Compound, Symmetry, System, measured, Functional, VBM depth below vacuum [eV]
stishovite (SiO₂), P4₂/mnm, "(110) surface plane, 8.9 Å thin film", SiO2 (amorphous): ionisation energy 9.4 eV, HSE06@PBE, 9.10